Computed values

rutile (titanium dioxide), Re incorporated on the Ti sublattice, charge 0, spin 3/2, about D2h symmetry, nucleus: Re with 6 O at 2.00 Å, part of the defect and with the most spin / PBEsol on HSE06 geometries (remark: transition-metal guests' couplings missed their lab check; the orbital term is left out, and may be large) / anisotropic ¹⁸⁷Re hyperfine constant b (A∥ = a + 2b) -2.64 MHz
zinc-blende SiGe, Re incorporated on the Si sublattice, an ordered alloy, charge +1, spin 1, about Td symmetry, nucleus: Re with 4 Ge at 2.46 Å, part of the defect and with the most spin / hybrid DFT (HSE06) (remark: transition-metal guests' couplings missed their lab check; a mean over unlike nuclei or directions; the orbital term is left out, and may be large) / anisotropic ¹⁸⁷Re hyperfine constant b (A∥ = a + 2b) 0.00 MHz
β-Si3N4 in P63/m, Re on Si's site, charge 0, spin 1/2, about Cs symmetry, nucleus: Re with 5 N at 1.89 to 2.58 Å, part of the defect and with the most spin / PBEsol on HSE06 geometries (remark: transition-metal guests' couplings missed their lab check; the orbital term is left out, and may be large) / anisotropic ¹⁸⁷Re hyperfine constant b (A∥ = a + 2b) -206 MHz